{"formula": "Cu–Cs pair (neutral atoms, isolated)", "case": "lowest electronic state found, relative to the separate atoms", "xc": "scalar-relativistic PBE0", "remark": "not checked against measurements; the basis may hold a barely bound electron too tightly", "pair potential V(r) at r = 0.4 Å [eV]": 4514.5}
{"formula": "Be–Sb pair (neutral atoms, isolated)", "case": "lowest electronic state found, relative to the separate atoms", "xc": "scalar-relativistic CCSD(T)", "remark": "not checked against measurements", "pair potential V(r) at r = 0.4 Å [eV]": 833.1, "pair potential V(r) at r = 0.45 Å [eV]": 619.8, "pair potential V(r) at r = 0.5 Å [eV]": 472.9, "pair potential V(r) at r = 0.6 Å [eV]": 281.1, "pair potential V(r) at r = 0.7 Å [eV]": 169.1, "pair potential V(r) at r = 0.8 Å [eV]": 104.6}
{"formula": "Ni–Tl pair (neutral atoms, isolated)", "case": "lowest electronic state found, relative to the separate atoms", "xc": "scalar-relativistic ωB97M-V", "remark": "not checked against measurements", "pair potential V(r) at r = 0.35 Å [eV]": 7991.8, "pair potential V(r) at r = 0.4 Å [eV]": 5457.2, "pair potential V(r) at r = 0.45 Å [eV]": 3856.1, "pair potential V(r) at r = 0.5 Å [eV]": 2780.7, "pair potential V(r) at r = 0.6 Å [eV]": 1472.8, "pair potential V(r) at r = 0.7 Å [eV]": 815.9}
{"formula": "Y–Nb pair (neutral atoms, isolated)", "case": "lowest electronic state found, relative to the separate atoms", "xc": "scalar-relativistic MP2", "remark": "not checked against measurements", "pair potential V(r) at r = 0.3 Å [eV]": 9831.0, "pair potential V(r) at r = 0.45 Å [eV]": 3346.7, "pair potential V(r) at r = 0.5 Å [eV]": 2386.1, "pair potential V(r) at r = 0.6 Å [eV]": 1312.8, "pair potential V(r) at r = 0.7 Å [eV]": 787.9, "pair potential V(r) at r = 0.8 Å [eV]": 492.9}
{"formula": "Rb–Ru pair (neutral atoms, isolated)", "case": "lowest electronic state found, relative to the separate atoms", "xc": "scalar-relativistic PBE0", "remark": "not checked against measurements", "pair potential V(r) at r = 2.2 Å [eV]": 0.471, "pair potential V(r) at r = 2.4 Å [eV]": -0.118, "pair potential V(r) at r = 2.6 Å [eV]": -0.525}
{"formula": "Si–Ar pair (neutral atoms, isolated)", "case": "lowest electronic state found, relative to the separate atoms", "xc": "scalar-relativistic MP2", "remark": "not checked against measurements", "pair potential V(r) at r = 2.8 Å [eV]": 0.022}
{"formula": "Rb–Os pair (neutral atoms, isolated)", "case": "lowest electronic state found, relative to the separate atoms", "xc": "scalar-relativistic CCSD(T)", "remark": "not checked against measurements", "pair potential V(r) at r = 0.5 Å [eV]": 3288.2, "pair potential V(r) at r = 0.6 Å [eV]": 1729.9, "pair potential V(r) at r = 0.7 Å [eV]": 988.6, "pair potential V(r) at r = 0.8 Å [eV]": 596.7, "pair potential V(r) at r = 0.9 Å [eV]": 368.3, "pair potential V(r) at r = 1 Å [eV]": 230.5}
{"formula": "an isolated pair of neutral Sb and W atoms", "case": "lowest electronic state found, relative to the separate atoms", "xc": "scalar-relativistic r²SCAN", "remark": "not checked against measurements; lacks spin-orbit coupling, which matters here", "pair potential V(r) at r = 1.8 Å [eV]": 7.839, "pair potential V(r) at r = 2 Å [eV]": 0.946, "pair potential V(r) at r = 2.2 Å [eV]": -1.812, "pair potential V(r) at r = 2.4 Å [eV]": -2.626}